- Mg4Pd3Zn (space group #166): r²SCAN lattice parameter along the a axis 4.486 angstrom, lattice parameter c 22.11 angstrom, crystallographic density D_x 6.231 g/cm3, average distance from each atom to its closest neighbor 2.728 angstrom
- MgAg6Al (space group #123): GAM E_form 0.00 eV/atom
- ordered Sn0.5Ge0.5N (space group #166): r²SCAN crystallographic density D_x 6.707 g/cm3, average distance from each atom to its closest neighbor 1.965 angstrom, lattice parameter along the a axis 3.230 angstrom, lattice parameter c 18.03 angstrom, mean distance d_avg of the 6 nearest atoms from the Sn site 2.169 angstrom
- NbMoCr2N2 (space group P4mm), -1.5% biaxial strain in the (001) plane, other dimensions held: WC near-Fermi-level density of states (DOS, window half-width ≈ 0.2 eV) 0.400 states/eV per atom
- C2H2N2S (space group #62): PBE0 calculated E_g^dir 3.905 eV
- TaAlGe (space group #63): r²SCAN near-Fermi-level density of states (DOS, window half-width ≈ 0.2 eV) 0.254 states/eV per atom
- GeSi5 (space group #13), ε_biax = +3% in the (001) plane: MS2 CBM effective mass 0.29 m_0
- ScAgCu4 (space group F-43m): HISS calculated band-gap energy 0.00 eV
- Ag2ZnSiS2Te2 (space group #5): r²SCAN mean distance d_avg of the 4 nearest atoms from the Ag site 2.680 angstrom
- SrCu2Si2 (space group #139), under 16 GPa pressure: GGA-PBEsol lattice parameter along the a axis 3.961 angstrom, lattice parameter c 9.472 angstrom, crystallographic density D_x 6.052 g/cm3, average distance from each atom to its closest neighbor 2.461 angstrom, mean distance d_avg of the 16 nearest atoms from the Sr site 3.060 angstrom
- CoPt3 (space group Cmmm): DFT-LDA lowest Γ-point phonon frequency excluding acoustic modes (imaginary reported as negative) 69.66 cm^-1
- C3ClN (space group #11): r²SCAN+D3(BJ) CBM effective mass 1.15 m_0
- ordered PbSe0.75Te0.25, two-dimensional (2D) nanosheet: HSE calculated band-gap energy 1.60 eV
- BaMnNiP2 (space group I-4m2), +3% shear strain between [001] and [100]: r²SCAN average distance from each atom to its closest neighbor 2.428 angstrom, smallest first-neighbour distance of barium 3.286 angstrom, maximum first-shell bond length around barium 3.771 angstrom
- hexagonal close-packed tantalum: r²SCAN (remark: without LO-TO splitting) highest Γ-point phonon frequency 192 cm^-1
- W2HfS5Te (space group #8): HSE06+D3 crystallographic density D_x 7.350 g/cm3, average distance from each atom to its closest neighbor 2.445 angstrom, lattice parameter along the a axis 16.14 angstrom, lattice constant b 3.308 angstrom, lattice parameter c 7.690 angstrom, β (conventional cell) 113.3 degrees
- Mn2FePtNi8 (space group Cm), -0.8% biaxial strain in the (100) plane: HSE calculated band-gap energy 0.00 eV
- Ni7Sn (space group Fm-3m), at 3 GPa: SOGGA net spin moment 0.31 Bohr magnetons per atom
- Ti3TaCo4Ge4 (space group Pmm2): MACE-MPA-0 (machine-learned potential) E_form -0.33 eV/atom
- VSn3S7Se (space group #156), ε_biax = -2% in the (0001) plane: rVV10 lattice parameter along the a axis 3.613 angstrom, lattice parameter c 23.61 angstrom, crystallographic density D_x 4.419 g/cm3, average distance from each atom to its closest neighbor 2.565 angstrom, smallest first-neighbour distance of tin 2.585 angstrom, maximum first-shell bond length around tin 2.699 angstrom
- PtRhNiAl3 (space group #99), +2.4% strain along the [110] axis, no transverse cell relaxation: r²SCAN near-Fermi-level density of states (DOS, window half-width ≈ 0.2 eV) 0.375 states/eV per atom, E(ε) − E(0) 6.984 meV per atom, longitudinal stress in uniaxial tension (+) or compression (−) 6.887 GPa
- RhZn7 (space group Fm-3m), on the lattice of RhPd7: MACE-MPA-0 (machine-learned potential) v_L (polycrystal) 3.652 km s⁻¹, shear sound speed (polycrystalline) 1.834 km s⁻¹, θ_D from elastic constants 246.8 K
- HfS2 (space group P-3m1), on the lattice of PtS2: rev-vdW-DF2 incompressibility 124 GPa
- SrMg2NiF8 (space group #10): GGA-PBEsol mean distance d_avg of the 6 nearest atoms from the Mg site 2.034 angstrom